[r²SCAN] YMgPt6 (space group P4/mmm): atomic volume = 16 Å^3/atom